First-principles data

* Mn7Pd9 (I4/mmm, #139), scandium dissolved at low concentration: r2SCAN (remark: it replaces Mn) ΔH_sol at saturation 0.56 eV, volume change of the host lattice 4.7 Å³ per solute atom